Relaxed structures from a DFT study of S on C's site at the 90° Shockley partial in C (Fd-3m)

They can include metastable forms and reference structures, such as a clean host or a free molecule. Learned potentials proposed many of the starting structures, and made any amorphous part.

The defect in the dipole's cell (C575S), relaxed in r2SCAN:
576
Lattice="12.3639 -12.4029 0.0097 13.8274 12.4029 -0.0127 0 0 10.0687" pbc="T T T"
C 12.929 -10.566 0.023
C 14.339 -10.036 0.021
C 9.917 -8.513 0.016
C 14.278 -8.493 0.014
C 11.366 -7.986 0.015
C 15.7 -7.963 0.009
C 6.919 -6.466 0.013
C 11.34 -6.436 0.011
C 15.683 -6.439 0.005
C 8.393 -5.928 0.005
C 12.798 -5.923 0.009
C 12.816 -4.379 0.006
C 5.401 -3.85 0.005
C 14.28 -3.874 0.002
C 18.568 -3.946 0.007
C 9.895 -3.842 0.005
C 18.589 -2.437 0.003
C 22.807 -2.404 0.014
C 9.957 -2.288 0.007
C 2.361 -1.814 0.022
C 11.474 -1.789 0.004
C 24.077 -0.274 0.008
C 2.201 -0.246 0.039
C 11.626 -0.244 0.014
C 0.715 0.267 0.025
C 4.983 0.316 0.049
C 13.111 0.26 -0.002
C 13.251 1.806 0.001
C 4.835 1.892 0.009
C 8.998 1.93 0.017
C 19.244 2.226 0.014
C 14.74 2.313 -0.004
C 23.819 2.349 0.008
C 10.43 2.378 0.005
C 19.263 3.81 0.008
C 10.485 3.903 0.003
C 14.814 3.859 -0.001
C 20.755 4.345 0.007
C 11.931 4.397 0.002
C 16.3 4.362 -0.001
C 7.634 5.946 -0.006
C 11.953 5.93 0.004
C 16.317 5.92 0.001
C 9.076 6.437 0.007
C 13.398 6.443 0.002
C 17.788 6.44 0.003
C 9.065 7.946 0.018
C 13.38 7.986 0.004
C 17.767 8.007 0
C 10.491 8.47 0.004
C 14.82 8.507 0.003
C 14.756 10.054 0.006
C 11.841 10.555 0.009
C 20.005 -1.971 0.062
C 20.183 -0.518 0.208
C 8.775 0.448 0.173
C 7.274 0.458 0.843
C 6.947 1.944 1.139
C 7.661 -3.815 1.235
C 7.673 -2.234 1.204
C 9.261 -1.74 1.249
C 18.045 -0.329 1.213
C 15.285 0.239 1.232
C 15.442 1.783 1.248
C 16.971 2.272 1.246
C 8.327 2.476 1.248
C 5.48 4.456 1.23
C 10.763 -10.575 1.281
C 12.185 -10.045 1.28
C 12.113 -8.499 1.275
C 16.425 -8.471 1.262
C 9.155 -8.023 1.276
C 13.547 -7.979 1.272
C 9.13 -6.449 1.268
C 13.524 -6.438 1.268
C 17.836 -6.444 1.252
C 19.278 -5.962 1.262
C 6.179 -5.942 1.271
C 10.603 -5.923 1.27
C 14.967 -5.926 1.264
C 19.276 -4.467 1.269
C 10.616 -4.364 1.267
C 14.985 -4.393 1.261
C 6.169 -4.35 1.261
C 20.702 -3.978 1.302
C 12.1 -3.859 1.266
C 16.433 -3.899 1.258
C 20.673 -2.49 1.33
C 16.489 -2.363 1.252
C 3.131 -2.322 1.28
C 12.167 -2.313 1.265
C 22.078 -1.994 1.298
C 17.931 -1.894 1.252
C 4.59 -1.762 1.286
C 13.656 -1.808 1.258
C 13.791 -0.263 1.25
S 21.724 -0.293 1.29
C 4.44 -0.2 1.347
C 9.515 -0.19 1.31
C 2.897 0.293 1.31
C 10.971 0.283 1.28
C 24.764 0.257 1.273
C 19.878 1.677 1.3
C 11.1 1.833 1.266
C 2.716 1.855 1.273
C 21.553 2.208 1.274
C 12.564 2.33 1.262
C 4.103 2.403 1.262
C 17.029 3.832 1.255
C 21.499 3.814 1.269
C 12.635 3.873 1.26
C 8.346 3.961 1.256
C 18.528 4.333 1.268
C 9.784 4.427 1.261
C 14.101 4.38 1.259
C 9.797 5.939 1.265
C 14.124 5.926 1.26
C 18.532 5.92 1.263
C 11.234 6.443 1.263
C 15.585 6.441 1.26
C 11.22 7.971 1.265
C 15.565 7.994 1.261
C 12.646 8.498 1.263
C 17.02 8.526 1.261
C 12.589 10.042 1.266
C 14.004 10.571 1.263
C 13.867 12.144 1.263
C 19.472 0.13 1.384
C 7.371 -0.159 2.317
C 6.207 2.47 2.436
C 12.936 -10.564 2.541
C 14.343 -10.033 2.54
C 9.923 -8.514 2.535
C 14.28 -8.492 2.532
C 11.37 -7.985 2.533
C 15.702 -7.968 2.526
C 6.919 -6.468 2.528
C 11.342 -6.437 2.529
C 15.685 -6.443 2.522
C 8.392 -5.925 2.523
C 12.799 -5.923 2.526
C 17.12 -5.94 2.515
C 12.817 -4.379 2.523
C 17.13 -4.431 2.518
C 8.394 -4.34 2.512
C 18.566 -3.966 2.52
C 14.28 -3.873 2.52
C 5.432 -3.821 2.525
C 9.889 -3.836 2.526
C 18.579 -2.481 2.526
C 22.826 -2.407 2.549
C 9.941 -2.277 2.529
C 14.346 -2.332 2.516
C 5.391 -2.221 2.518
C 2.355 -1.817 2.535
C 11.467 -1.785 2.529
C 15.807 -1.837 2.51
C 7.02 -1.699 2.452
C 15.93 -0.287 2.497
C 2.198 -0.245 2.546
C 11.619 -0.242 2.543
C 17.383 0.18 2.466
C 0.726 0.267 2.536
C 13.114 0.262 2.525
C 17.65 1.73 2.526
C 13.254 1.807 2.519
C 22.409 1.779 2.547
C 4.81 1.942 2.528
C 8.966 1.879 2.515
C 14.744 2.312 2.512
C 23.833 2.346 2.529
C 10.415 2.355 2.522
C 19.264 3.803 2.542
C 10.477 3.893 2.52
C 14.817 3.859 2.515
C 6.202 3.966 2.471
C 20.759 4.342 2.526
C 11.928 4.391 2.519
C 16.303 4.363 2.514
C 7.631 4.454 2.507
C 11.951 5.925 2.52
C 16.321 5.924 2.516
C 7.636 5.953 2.517
C 9.079 6.438 2.528
C 13.398 6.44 2.519
C 17.796 6.446 2.519
C 9.072 7.944 2.541
C 13.381 7.982 2.521
C 17.778 8.024 2.517
C 10.5 8.466 2.532
C 14.819 8.505 2.52
C 14.756 10.052 2.522
C 11.864 10.553 2.53
C 19.962 -1.954 2.628
C 24.144 -0.272 2.56
C 22.747 0.246 2.616
C 8.822 0.318 2.552
C 19.252 2.215 2.563
C 5.032 0.445 2.701
C 19.658 -0.466 2.892
C 6.522 0.453 3.377
C 18.132 -0.451 3.6
C 6.851 1.933 3.671
C 10.775 -10.581 3.806
C 12.19 -10.045 3.803
C 12.115 -8.5 3.794
C 16.425 -8.464 3.789
C 9.165 -8.005 3.792
C 13.548 -7.979 3.791
C 9.137 -6.441 3.785
C 13.525 -6.439 3.786
C 17.842 -6.439 3.772
C 6.178 -5.943 3.785
C 10.606 -5.92 3.786
C 14.967 -5.927 3.782
C 19.283 -5.949 3.783
C 6.169 -4.353 3.78
C 10.619 -4.364 3.783
C 14.985 -4.397 3.779
C 19.288 -4.446 3.79
C 20.723 -3.955 3.813
C 12.102 -3.859 3.782
C 16.43 -3.905 3.775
C 7.656 -3.816 3.77
C 16.481 -2.38 3.771
C 20.715 -2.447 3.841
C 3.122 -2.331 3.787
C 12.171 -2.314 3.781
C 7.665 -2.23 3.752
C 17.915 -1.932 3.756
C 22.1 -1.891 3.792
C 4.559 -1.763 3.783
C 13.658 -1.808 3.776
C 9.222 -1.74 3.808
C 13.794 -0.262 3.778
C 22.008 -0.31 3.781
C 4.291 -0.192 3.845
C 15.277 0.241 3.762
C 2.848 0.287 3.815
C 10.922 0.29 3.815
C 24.811 0.25 3.805
C 20.142 1.716 3.834
C 11.091 1.833 3.785
C 15.436 1.787 3.772
C 2.713 1.86 3.792
C 12.562 2.328 3.778
C 16.957 2.284 3.768
C 21.604 2.296 3.799
C 4.104 2.419 3.789
C 8.291 2.395 3.758
C 17.024 3.838 3.774
C 21.531 3.849 3.786
C 8.329 3.924 3.765
C 12.634 3.872 3.777
C 18.524 4.342 3.784
C 9.775 4.409 3.777
C 14.102 4.379 3.775
C 5.485 4.455 3.751
C 9.792 5.928 3.782
C 14.124 5.924 3.777
C 18.531 5.922 3.778
C 11.234 6.434 3.78
C 15.585 6.438 3.776
C 11.224 7.959 3.783
C 15.564 7.991 3.777
C 12.651 8.491 3.782
C 17.016 8.521 3.776
C 12.598 10.033 3.784
C 14.015 10.568 3.785
C 13.898 12.142 3.796
C 9.368 -0.194 3.856
C 20.52 0.177 3.945
C 6.43 -0.178 4.832
C 17.535 0.19 4.944
C 15.703 -7.96 5.045
C 6.919 -6.464 5.046
C 11.34 -6.438 5.046
C 15.688 -6.434 5.041
C 8.393 -5.927 5.039
C 12.798 -5.923 5.044
C 17.128 -5.929 5.033
C 12.816 -4.379 5.041
C 17.143 -4.41 5.035
C 8.399 -4.349 5.029
C 14.281 -3.873 5.037
C 18.589 -3.925 5.044
C 5.401 -3.85 5.039
C 9.895 -3.842 5.04
C 18.625 -2.397 5.047
C 22.827 -2.42 5.045
C 5.343 -2.293 5.031
C 9.957 -2.288 5.041
C 14.348 -2.329 5.033
C 11.473 -1.789 5.039
C 15.818 -1.835 5.023
C 6.796 -1.725 4.964
C 15.983 -0.291 4.992
C 24.11 -0.286 5.043
C 11.625 -0.243 5.048
C 22.654 0.19 5.022
C 13.11 0.261 5.033
C 17.692 1.736 4.997
C 13.251 1.807 5.036
C 4.836 1.892 5.044
C 14.741 2.313 5.03
C 10.43 2.378 5.039
C 6.209 2.45 4.968
C 19.267 3.81 5.041
C 10.485 3.903 5.037
C 14.815 3.859 5.033
C 6.198 3.956 5
C 7.631 4.444 5.021
C 11.932 4.397 5.036
C 16.301 4.363 5.033
C 20.757 4.35 5.039
C 7.637 5.947 5.028
C 11.954 5.928 5.038
C 16.318 5.92 5.035
C 9.078 6.438 5.042
C 13.4 6.441 5.037
C 17.788 6.44 5.036
C 13.383 7.982 5.04
C 17.768 8.007 5.034
C 10.501 8.464 5.037
C 14.822 8.504 5.039
C 14.761 10.051 5.043
C 11.86 10.543 5.04
C 12.938 -10.565 5.064
C 14.344 -10.034 5.06
C 9.916 -8.521 5.053
C 14.281 -8.49 5.051
C 11.366 -7.989 5.052
C 20.07 -1.932 5.132
C 2.365 -1.815 5.059
C 2.21 -0.246 5.083
C 0.734 0.265 5.074
C 4.984 0.316 5.085
C 22.379 1.764 5.055
C 8.997 1.93 5.051
C 19.26 2.225 5.05
C 23.82 2.332 5.051
C 9.073 7.947 5.054
C 8.775 0.448 5.207
C 20.399 -0.454 5.413
C 7.274 0.458 5.877
C 21.897 -0.445 6.142
C 7.673 -2.233 6.239
C 18.082 -0.321 6.241
C 6.947 1.944 6.173
C 10.756 -10.585 6.317
C 12.182 -10.05 6.317
C 12.111 -8.503 6.31
C 16.427 -8.469 6.297
C 9.149 -8.025 6.308
C 13.546 -7.98 6.307
C 9.128 -6.449 6.302
C 13.524 -6.439 6.302
C 17.84 -6.44 6.286
C 19.282 -5.957 6.295
C 6.178 -5.94 6.304
C 10.602 -5.925 6.304
C 14.969 -5.925 6.298
C 19.286 -4.458 6.302
C 10.616 -4.365 6.301
C 14.988 -4.391 6.295
C 6.169 -4.349 6.295
C 20.717 -3.969 6.339
C 12.099 -3.86 6.3
C 16.438 -3.895 6.291
C 7.66 -3.814 6.269
C 16.496 -2.358 6.284
C 3.131 -2.323 6.316
C 12.167 -2.313 6.299
C 17.945 -1.883 6.286
C 22.111 -1.941 6.302
C 4.591 -1.763 6.322
C 13.655 -1.808 6.291
C 9.261 -1.74 6.283
C 13.791 -0.263 6.284
C 9.514 -0.189 6.345
C 15.286 0.24 6.265
C 24.75 0.246 6.306
C 2.901 0.292 6.349
C 10.971 0.283 6.315
C 11.1 1.833 6.301
C 15.444 1.784 6.28
C 2.719 1.856 6.31
C 21.539 2.222 6.305
C 12.564 2.331 6.296
C 16.974 2.275 6.279
C 4.105 2.404 6.297
C 8.327 2.475 6.282
C 17.029 3.833 6.288
C 21.493 3.819 6.297
C 12.635 3.873 6.295
C 8.346 3.96 6.29
C 18.527 4.336 6.301
C 9.784 4.427 6.295
C 14.101 4.38 6.293
C 5.482 4.458 6.264
C 9.798 5.937 6.3
C 14.124 5.925 6.295
C 18.532 5.921 6.296
C 11.235 6.442 6.298
C 15.585 6.44 6.295
C 11.222 7.969 6.301
C 15.565 7.993 6.297
C 12.647 8.494 6.299
C 17.021 8.525 6.296
C 12.59 10.034 6.299
C 14.004 10.567 6.301
C 13.864 12.138 6.307
C 20.712 -2.473 6.371
C 4.442 -0.199 6.384
C 19.897 1.695 6.351
C 19.536 0.154 6.461
C 7.371 -0.159 7.351
C 17.12 -5.941 7.548
C 17.13 -4.431 7.549
C 8.394 -4.34 7.546
C 14.346 -2.332 7.547
C 15.807 -1.836 7.539
C 7.02 -1.699 7.487
C 15.934 -0.286 7.524
C 24.037 -0.291 7.536
C 17.391 0.184 7.489
C 22.488 0.203 7.488
C 22.337 1.766 7.539
C 8.966 1.879 7.55
C 14.744 2.312 7.545
C 6.207 2.47 7.47
C 14.816 3.859 7.549
C 6.202 3.965 7.505
C 16.303 4.363 7.549
C 7.632 4.454 7.541
C 12.931 -10.567 7.575
C 14.341 -10.034 7.574
C 9.907 -8.525 7.566
C 14.279 -8.494 7.566
C 11.361 -7.993 7.565
C 15.701 -7.968 7.56
C 6.916 -6.465 7.561
C 11.338 -6.441 7.562
C 15.684 -6.443 7.556
C 8.39 -5.924 7.556
C 12.796 -5.925 7.56
C 12.815 -4.381 7.557
C 18.568 -3.966 7.551
C 14.279 -3.874 7.553
C 5.432 -3.821 7.56
C 9.889 -3.836 7.56
C 18.583 -2.482 7.553
C 22.816 -2.4 7.572
C 9.941 -2.277 7.564
C 5.391 -2.222 7.553
C 2.352 -1.817 7.571
C 11.467 -1.785 7.563
C 2.194 -0.247 7.583
C 11.619 -0.242 7.577
C 0.716 0.265 7.571
C 8.822 0.318 7.587
C 13.113 0.262 7.559
C 17.65 1.735 7.558
C 13.253 1.807 7.552
C 4.811 1.942 7.563
C 19.244 2.231 7.6
C 23.801 2.324 7.552
C 10.415 2.355 7.557
C 19.259 3.812 7.577
C 10.477 3.893 7.554
C 20.753 4.349 7.557
C 11.928 4.391 7.554
C 11.95 5.926 7.556
C 16.32 5.924 7.551
C 7.636 5.952 7.55
C 9.079 6.437 7.561
C 13.397 6.44 7.555
C 17.795 6.447 7.553
C 9.073 7.941 7.574
C 13.379 7.983 7.557
C 17.778 8.024 7.551
C 10.494 8.472 7.564
C 14.818 8.504 7.556
C 14.752 10.05 7.557
C 11.845 10.55 7.555
C 19.965 -1.95 7.651
C 5.033 0.445 7.736
C 19.637 -0.46 7.899
C 6.522 0.453 8.412
C 18.127 -0.456 8.622
C 6.851 1.933 8.705
C 10.746 -10.582 8.826
C 12.176 -10.051 8.829
C 12.108 -8.504 8.825
C 16.423 -8.466 8.823
C 9.158 -8.007 8.823
C 13.544 -7.982 8.823
C 9.135 -6.442 8.817
C 13.522 -6.442 8.819
C 17.839 -6.442 8.805
C 19.28 -5.953 8.816
C 6.177 -5.943 8.821
C 10.604 -5.921 8.819
C 14.964 -5.93 8.815
C 19.281 -4.453 8.821
C 6.169 -4.353 8.815
C 10.618 -4.365 8.816
C 14.982 -4.399 8.811
C 20.716 -3.962 8.841
C 12.101 -3.86 8.815
C 16.426 -3.909 8.806
C 7.656 -3.816 8.805
C 16.476 -2.383 8.799
C 3.12 -2.331 8.821
C 12.171 -2.314 8.815
C 7.665 -2.231 8.787
C 17.906 -1.941 8.782
C 22.07 -1.882 8.826
C 4.558 -1.764 8.817
C 13.658 -1.808 8.808
C 9.223 -1.74 8.843
C 13.794 -0.262 8.809
C 21.918 -0.304 8.776
C 15.277 0.241 8.791
C 2.846 0.286 8.848
C 10.922 0.289 8.85
C 24.732 0.252 8.808
C 11.091 1.833 8.82
C 15.435 1.787 8.804
C 2.711 1.859 8.826
C 12.562 2.328 8.812
C 16.953 2.284 8.801
C 21.577 2.302 8.818
C 4.102 2.418 8.823
C 8.292 2.395 8.792
C 17.022 3.84 8.808
C 8.329 3.923 8.8
C 12.634 3.872 8.812
C 21.52 3.852 8.813
C 18.521 4.346 8.82
C 9.774 4.409 8.811
C 14.101 4.379 8.81
C 5.483 4.453 8.784
C 9.791 5.928 8.816
C 14.123 5.925 8.812
C 18.529 5.924 8.814
C 11.231 6.437 8.815
C 15.584 6.439 8.811
C 11.218 7.966 8.817
C 15.563 7.991 8.812
C 12.643 8.496 8.816
C 17.016 8.521 8.81
C 12.583 10.042 8.817
C 14.001 10.57 8.816
C 13.86 12.139 8.811
C 20.694 -2.46 8.865
C 4.29 -0.193 8.879
C 9.368 -0.194 8.891
C 20.11 1.721 8.869
C 20.444 0.167 8.956
C 6.43 -0.178 9.866
C 6.796 -1.725 9.998
C 15.977 -0.292 10.022
C 17.516 0.187 9.977
C 22.635 0.267 9.981
C 17.68 1.734 10.031
C 6.208 2.45 10.002
C 6.197 3.955 10.034
C 17.12 -5.937 10.066
C 17.131 -4.424 10.068
C 8.399 -4.35 10.063
C 5.343 -2.294 10.065
C 14.347 -2.33 10.067
C 15.815 -1.837 10.055
C 22.379 1.804 10.06
C 7.63 4.444 10.055
